Q: What does PBE give for Hf₃N₄Ti in Cmmm?
A: The DOS within ~0.2 eV of E_F is 0.372 states/eV per atom.

Q: What does PBEsol give for NbP₂Ta in Imm2 (Imm2-type order, 33% pairs of dissimilar atoms)?
A: The atomic volume is 15.5 Å³/atom.

Task: estimate the PET-OMAD-S (machine-learned potential) result for shandite-type Ni₃S₂Tl₂ (-3% (101̄0) biaxial strain).
Answer: atomic volume 16.1 Å³/atom

Task: estimate the GFN1-xTB (tight binding) result for As₂B₄NP in Pmm2.
Answer: atomic volume 14.4 Å³/atom

Q: What does PBEsol give for cubic strontium hafnium oxide?
A: The atomic volume is 13.9 Å³/atom.

Q: What does r2SCAN give for Ge₂NiTi in Pmn2₁ (-2.25% (001) biaxial strain)?
A: The calculated bandgap is 0.00 eV.

Task: estimate the PET-MAD-S 1.6 (machine-learned potential) result for CaO₆PbTi₂ in R3m (-1% (0001) biaxial strain).
Answer: strain energy 2.466 meV per atom and average in-plane stress (tensile positive) -3.362 GPa

Task: estimate the PET-OMat-S (machine-learned potential) result for TiTaNbN3 in P3m1.
Answer: lowest zone-center optical phonon frequency (negative if imaginary) 95.26 cm^-1

Q: What does PET-OMAD-S (machine-learned potential) give for NbPtSi₂ in Pmmm (remark: without LO-TO splitting)?
A: The highest phonon wavenumber at q = 0 (without LO–TO splitting) is 349 cm^-1.

Q: What does rSCAN give for B2 CuZr (+3% (111) biaxial strain)?
A: The DOS within ~0.2 eV of E_F is 1.449 states/eV per atom, the average Fermi velocity is 2.758 10⁵ m/s and the largest atomic spin magnetic moment is 0.000 μ_B.

Task: estimate the PBEsol result for S₃TeZn₄ in P3m1.
Answer: atomic volume 21.3 Å³/atom

Q: What does PBE give for MgPbS₂ in R3m (remark: without LO-TO splitting)?
A: The highest phonon wavenumber at q = 0 (without LO–TO splitting) is 316 cm^-1.